compound	space group	system	theory	result
monoclinic CuBr2 (copper dibromide)	C2/m	isolated sheet, 4 layers	r²SCAN	DOS near E_F (about ±0.2 eV) 0.702 states/eV per atom
rhombohedral Ge2RhVTe6	R3	isolated sheet, 1 layer	LDA	DOS near E_F (about ±0.2 eV) 0.583 states/eV per atom; spin polarisation in the vicinity of the Fermi level 91.88 %; highest spin magnetic moment among all atomic sites 1.822 μB